Compound  Symmetry  Case  Method  Remark  Result  observed
Br₂Sr₃Te₂  R3̄m, no. 166  Rb_Sr  the study of a defect in DD-RSH-CAM (with r2SCAN+rVV10's lattice and size correction)  -  DD-RSH-CAM donor ionization energy 3.23 eV; DD-RSH-CAM acceptor ionisation energy of the defect, measured from the valence band edge 0.73 eV; depth of the deepest CTL from the closest band edge (DD-RSH-CAM functional) 0.73 eV  -
Hf₃N₂O₃  Cmcm, no. 63  -  r2SCAN  -  theoretical energy gap 3.73 eV  -
Al₂Hf₄N₃  P3̄m1, no. 164  -  r2SCAN  -  mass per unit volume 10.49 g/cm³; cohesive energy (E_coh) 6.53 eV/atom; total DOS at the Fermi energy 0.342 per eV per atom  -
Ta6Mo5Pt  Immm  (001) surface  r2SCAN  -  specific surface energy 2.77 J/m2  -
Sr2Rh4B  I4/mmm  -  r2SCAN  -  theoretical energy gap 0.00 eV  -
Ba₄O₁₂Sr₃  I4/mmm, no. 139  -  HSE06  -  theoretical Eg (direct) 3.05 eV; theoretical band-gap energy (incl. SOC) 2.48 eV; mass per unit volume 5.30 g/cm³; decomposition energy ΔEd (compound minus competing phases) 90 meV per atom  -
Ac₅Ge₃  P6₃/mcm, no. 193  -  r2SCAN+rVV10  -  cell volume per atom 34.2 Å^3/atom  -
O₄RuTa  C2/m, no. 12  -  r2SCAN  -  mass per unit volume 8.53 g/cm³; decomposition energy ΔEd (compound minus competing phases) 107 meV per atom; cohesive energy (E_coh) 6.41 eV/atom; total DOS at the Fermi energy 0.14 per eV per atom  -
Ce₂N₃Zr  P3̄m1, no. 164  -  r2SCAN  -  shear modulus G 109 GPa; modulus of elasticity in tension 268 GPa  -
CuAl2O4  P4122  (001) surface  r2SCAN+U  -  specific surface energy 1.55 J/m2  -
LiPt8Cu15  Fmmm  -  r2SCAN  -  shear modulus G 61 GPa; modulus of elasticity in tension 165 GPa  -
NdRh₆Sb₄  P6̄m2, no. 187  -  r2SCAN  4f moments left out  total magnetic moment per atom 0.00 Bohr magnetons per atom  -
indium monosulfide  R3m, no. 160  -  r2SCAN+rVV10  -  compression modulus 31 GPa  -
Al₄BaRh  Pmma, no. 51  -  r2SCAN  -  formation energy from the elements -0.58 eV/atom  -
Ag₈In₃O₆  P3̄, no. 147  -  r2SCAN  -  formation energy from the elements -0.82 eV/atom  -
C₆HfNb₅  C2/m, no. 12  -  r2SCAN  -  shear modulus G 211 GPa; modulus of elasticity in tension 513 GPa  -
FeSe₁₆W₇  P6̄m2, no. 187  -  r2SCAN  -  shear modulus G 23 GPa; modulus of elasticity in tension 56 GPa  -
cubic aluminum antimonide  -  -  r2SCANh  -  theoretical energy gap 1.91 eV  band gap 1.62 eV (zincblende)
Co12Ni9Te4  Cmcm  -  r2SCAN  -  formation energy from the elements -0.04 eV/atom  -
Ge3Si5  P-3m1  (10-10) surface  r2SCAN+rVV10  -  specific surface energy 1.29 J/m2  -
NaTe2  I4/mcm  (211) surface  r2SCAN  -  specific surface energy 0.10 J/m2  -
Ba₇KNb₄O₂₄Sc₄ (310)  P4̄3m, no. 215  -  PBEsol  -  specific surface energy 1.18 J/m2  -
ErRh2Si3  P6/mmm  (10-11) surface  PBEsol  -  specific surface energy 1.57 J/m2  -
MoPt₃  C2/m, no. 12  -  PBEsol  -  compression modulus 300 GPa  -